First-principles data

With DD-RSH-CAM, we obtain for an oxygen interstitial defect (O$_{i}$) in zinc-blende BP (space group F-43m, no. 216) a nearest-neighbour O–B distance, charge state 0 of 1.38 angstrom.